Computed values

MACE-MPA-0 (machine-learned potential) run on Zn4Ru (110) surface [I4/m, No. 87], 17.7 Å film finished: surface energy σ = 0.93 J/m2
r2SCAN run on InTi (110) surface [Pmma, No. 51], 10.2 Å film finished: work function φ = 3.97 eV
PET-MAD-S 1.6 (machine-learned potential) run on α-cristobalite SiO2 (001) surface [P41212, No. 92], 7.0 Å film finished: surface energy σ = 2.18 J/m2 [experiment: SiO2 (amorphous): mean surface energy = 0.26 J/m² (296 K, total surface energy, anhydrous, heat of solution)]
SG4 run on CuZr2As4 [P-4m2, No. 115], neutral As vacancy defect (site 2 of 3), 28-atom cell, from the pure elements (remark: doubtful: it includes the strain energy of another functional's geometry) finished: formation energy E_f = 0.84 eV
HSE06 run on ordered Ba0.8Sr0.2Zn (110) surface [P4/mmm, No. 123], 8.4 Å film finished: calculated energy band gap = 0.00 eV
vdW-DF3-opt2 run on Pt5Cu [P4/mmm], (110) surface, 3.9 Å film (remark: doubtful) finished: electronic density of states near the Fermi level (within about 0.2 eV) = 1.568 states/eV per atom
PBEsol run on Sm2O3 [P-3m1, No. 164] finished: cell length a = 3.744 Å, c lattice constant = 5.764 Å, ρ = 8.278 g/cc, mean nearest-neighbor separation = 2.316 Å, closest atom–atom distance = 2.251 Å [experiment: a = 3.778, c = 5.94 Å (A-type, Zr-stabilised, not pure Sm2O3); Sm2O3 (phase not stated): density = 7.68 g/cm³]
r²SCAN+rVV10 run on P2WO8 [P-3m1, No. 164], 2D slab, 1 layer finished: cleaving energy = 0.89 J/m2
r2SCAN run on MgBa2SeO6 [Fm-3m, No. 225] (remark: doubtful) finished: reciprocal of the direction-averaged inverse hole effective mass = 1.414 m0
HSE06+D3 run on PtOF2 [Pca21, No. 29] finished: effective mass of electrons = 1.54 m0
r²SCAN+D4 run on CuSiF6 [P-1, No. 2] finished: maximum spin magnetic moment on a single atom = 0.825 Bohr magnetons
HSE06 run on MgK2C2O6 [R-3m, No. 166], neutral O vacancy defect, 33-atom cell, from the pure elements (remark: doubtful: it includes the strain energy of another functional's geometry) finished: formation energy E_f = 5.04 eV
optB88-vdW run on InZr4Te8 [R-3m, No. 166], neutral In on the Te site (3-fold site), 26-atom cell finished: electronic density of states near the Fermi level (within about 0.4 eV) = 0.541 states/eV per atom
r2SCAN run on ZrPd14Sn [P4/mmm], neutral O interstitial, 32-atom cell finished: greatest distance moved by any host atom = 0.403 Å
PET-OMat-S (machine-learned potential) run on Al4Rh6WMo [I4/mmm, No. 139] finished: formation energy from the elements = -0.75 eV per atom
PBEsol run on Ca3N2 (100) surface [C2/m, No. 12], 12.1 Å film finished: calculated direct gap Eg,dir = 0.577 eV [experiment: bulk Ca3N2 (α, anti-bixbyite, Ia-3): band gap = 1.55 eV]